Compound  System  Theory  Shortest N-Al bond distance [Å]  Longest N–Al bond [Å]  Nitrogen–carbon bond distance to the adsorbate [Å]
bare AlN(10-10)  surface N atom (bonded to 3 Al, and to C of the adsorbate; 0.1 Å below the adsorbate-free surface's top heavy atom) beside intact adsorbed CoCp(CO)2, coverage 1.08 per nm²  r²SCAN+rVV10  1.91  1.94  1.37